DFT results

r2SCAN predicts that Rh1 Ru6 Ta5 (space group Immm) has a net moment of 0.0 μB/atom. r2SCAN+rVV10 predicts that Cs1 Cu2 Se3 (space group C2/m) has a net moment of 0.0 μB/atom.